| compound | system | theory | remark | electronic energy of the quartet relative to the sextet [eV] |
|---|---|---|---|---|
| gaseous CrS⁻ | sextet, anion of: chromium monosulfide | B2GP-PLYP-D3(BJ)//ωB97X-D3(BJ) | the quartet is spin-contaminated, so the true gap may differ much | 0.52 |